Calculated properties

When Mg2PbHg2Te5 (R3m, #160) is calculated with PET-MAD-S 1.6 (machine-learned potential), the volume is 36.9 Å³ per atom. We ran PET-OMat-S (machine-learned potential) on LuScSe2 (P-3m1) and found that its volume is 21.6 Å³ per atom.